Interstitial C next to interstitial N in 4H-SiC (P63mc) (4H polytype, charge -1, on the C site with 4 Si at 1.89 Å) was studied in DFT (r2SCAN), where its Bader charge of C (one atom 2.6 Å from the defect's centre) equals -2.80 e, its Bader charge of C (one atom 2.7 Å from the defect's centre) equals -2.77 e, its Bader charge of Si (one atom 2.8 Å from the defect's centre) equals 2.84 e, its Bader charge of Si (one atom 3.0 Å from the defect's centre) equals 2.79 e, its Bader charge of Si (one atom 3.1 Å from the defect's centre) equals 2.71 e and its Bader charge of C (one atom 3.2 Å from the defect's centre) equals -2.75 e.
A C atom (in C11H13Hf; bonded to H, 2 C and Hf; one of 8 alike) of reacted HfCp2Me2 (split into C11H13Hf (on Ru) and CH3 (on Ru)) on bare Ru(0001) (coverage 0.99 per nm²) was studied in r²SCAN on r²SCAN+rVV10 geometries (remark: other products may be lower; a charge-transfer final state, so the main line may lie higher), where its Bader charge of C (with the core hole, counting its charge) equals -1.28 e and its adsorbate's gain of Bader electrons with the core hole (which overstates the charge transfer) equals 0.83.
A C atom (in C6H17N2OZr; bonded to 3 H and C; one of 2 alike) of the adsorbed product of the step O-Zr(NEtMe)3* + H2O → O-Zr(NEtMe)2(OH)* + HNEtMe (earlier: Zr(NEtMe)4 binds at O-H and loses NEtMe as HNEtMe) on hydroxylated monoclinic ZrO2(-111), with 4.5 bridging OH per nm² (coverage 0.75 per nm²) was studied in r²SCAN on r²SCAN+rVV10 geometries (remark: the product may have lower forms), where its Bader charge of C (ground state) equals 0.04 e, its Bader charge of C (with the core hole, counting its charge) equals -1.10 e, its adsorbate's gain of Bader electrons with the core hole (which overstates the charge transfer) equals 0.11 and its range of the initial-state C 1s shifts over the like atoms (highest less lowest) equals 0.11 eV.
Within r²SCAN on r²SCAN+rVV10 geometries, a C atom (in C6H19HfN4; bonded to 3 H and C; one of 2 alike) of the adsorbed product of the step O-Hf(NEtMe)3* + N2H4 → O-Hf(NEtMe)2(NHNH2)* + HNEtMe (earlier: Hf(NEtMe)4 binds at O-H and loses NEtMe as HNEtMe) on (101) surface of α-cristobalite SiO₂ with a single-silanol density of 4.9 nm⁻² (0.61 nm⁻² coverage) (remark: the product may have lower forms) is found to have a Bader charge of C (ground state) of 0.06 e, a Bader charge of C (with the core hole, counting its charge) of -1.08 e, an adsorbate's gain of Bader electrons with the core hole (which overstates the charge transfer) of 0.06 and a range of the initial-state C 1s shifts over the like atoms (highest less lowest) of 0.15 eV.
A C atom (bonded to 3 H and N; one of 4 alike) of intact adsorbed SiMe2(NMe2)2 on amorphous HfO2 with 6.7 OH per nm² (coverage 0.84 per nm²) was studied in r²SCAN on r²SCAN+rVV10 geometries (remark: one small patch, and a learned potential made the glass), where its Bader charge of C (ground state) equals 0.25 e, its Bader charge of C (with the core hole, counting its charge) equals -0.79 e, its adsorbate's gain of Bader electrons with the core hole (which overstates the charge transfer) equals 0.11 and its range of the initial-state C 1s shifts over the like atoms (highest less lowest) equals 0.36 eV.
A C atom (in CH3; bonded to 3 H, and to O of the surface) of reacted AlMe2Cl (split into CH3AlCl (on O) and CH3 (on O)) on bare amorphous InGaZnO4 (coverage 0.86 per nm²) was studied in r²SCAN on r²SCAN+rVV10 geometries (remark: one small patch, and a learned potential made the glass; other products may be lower), where its Bader charge of C (ground state) equals 0.45 e, its Bader charge of C (with the core hole, counting its charge) equals -0.57 e and its adsorbate's gain of Bader electrons with the core hole (which overstates the charge transfer) equals 0.60.
A C atom (in C3H9Si; bonded to 3 H and Si, and to W of the surface; one of 2 alike) of reacted SiHMe3 (split into C3H9Si (on W) and H (on W)) on adsorbate-free W(110) (0.88 nm⁻² coverage) was studied in r²SCAN on r²SCAN+rVV10 geometries (remark: other products may be lower), where its Bader charge of C (ground state) equals -0.77 e, its Bader charge of C (with the core hole, counting its charge) equals -1.41 e and its adsorbate's gain of Bader electrons with the core hole (which overstates the charge transfer) equals 0.58.
A C atom (bonded to 3 H and C; C-C 1.54 Å) of intact adsorbed AlEt3 on CoSi₂(111) without adsorbates, its outer trilayer consisting of one Co plane between two Si planes (0.91 nm⁻² coverage) was studied in r²SCAN on r²SCAN+rVV10 geometries (remark: at best metastable, as a reacted form is lower), where its Bader charge of C (ground state) equals -0.06 e, its Bader charge of C (with the core hole, counting its charge) equals -1.12 e and its adsorbate's gain of Bader electrons with the core hole (which overstates the charge transfer) equals 0.46.
Within r²SCAN on r²SCAN+rVV10 geometries, a C atom (in C3H9AlN; bonded to 3 H and N; one of 3 alike) of reacted AlH3(NMe3) (split into C3H9AlN (on Ir) and 3 × H (on Ir)) on adsorbate-free Ir(111) (0.98 nm⁻² coverage) (remark: other products may be lower) is found to have a Bader charge of C (ground state) of 0.27 e.
Within r²SCAN on r²SCAN+rVV10 geometries, a C atom (bonded to 2 H, C and S) of intact adsorbed HexSH on Mo(110) with one threefold-site O atom per two top-layer Mo atoms (2×1 periodicity) (0.89 nm⁻² coverage) (remark: at best metastable, as a reacted form is lower) is found to have a Bader charge of C (ground state) of -0.11 e, a Bader charge of C (with the core hole, counting its charge) of -1.09 e and an adsorbate's gain of Bader electrons with the core hole (which overstates the charge transfer) of 0.68.
Within r²SCAN on r²SCAN+rVV10 geometries, a C atom (in C4H12HfN2; bonded to 3 H and N; one of 4 alike) of the adsorbed product of the step O-H* + O-Hf(NMe2)3* → (O)2Hf(NMe2)2* + HNMe2 (earlier: Hf(NMe2)4 binds at O-H and loses NMe2 as HNMe2) on hydroxylated hexagonal La2O3(0001), with 10.0 OH per nm² (coverage 0.83 per nm²) (remark: one of several forms of this termination; the surface is metastable, as it has a lower form; the product may have lower forms) is found to have a Bader charge of C (ground state) of 0.47 e and a range of the initial-state C 1s shifts over the like atoms (highest less lowest) of 0.18 eV.
Within r²SCAN on r²SCAN+rVV10 geometries, a C atom (bonded to 3 H and Pt; C-Pt 2.03 Å; one of 2 alike) of intact adsorbed Pt(MeCp)Me3 on unpassivated silicon (100) in the p(2×2) tilted-dimer structure (0.85 nm⁻² coverage) (remark: partly dissociated, with a bond stretched by over 18%; at best metastable, as a reacted form is lower) is found to have a Bader charge of C (ground state) of -0.02 e and a range of the initial-state C 1s shifts over the like atoms (highest less lowest) of 0.48 eV.